First-principles data

| Compound | Space group | Functional | Remark | Enthalpy of formation [eV per atom] |
|---|---|---|---|---|
| Y2ScInN4 | R-3m, #166 | r2SCAN+SOC | doubtful: it includes the strain energy of another functional's geometry | -1.47 |
| MgCdInGa3O8 | R3m, #160 | PBEsol | - | -1.91 |
| Al3InP2Sb2 | Fmm2, #42 | PBEsol | - | -0.23 |
| Cd2In2AlGaO8 | R3m, #160 | PBEsol | - | -1.74 |